Simulation summary

Compound	Case	Theory	Remark	s-projected atomic spin population (PAW sphere) [electrons]	α minus β p-electron population in the atom's PAW sphere [electrons]
InGaZnO₄ (amorphous, quench rate = 3 K/ps)	O atom (neighbours Ga at 1.85 Å (which has 3 O), In at 2.18 Å (5 O), In at 2.20 Å (6 O); 3.18 Å from the defect) at an O vacancy (charge +1; the missing O was bonded to 1 Ga and 3 Zn; nearest metals Ga at 1.8 Å, Zn at 2.1 Å, Zn at 2.9 Å, Zn at 3.1 Å and Ga at 3.3 Å)	LAK on r²SCAN geometries	a learned potential made the glass; it may ionize in a larger cell; this form is never the stable one in HSE06	0.005	0.057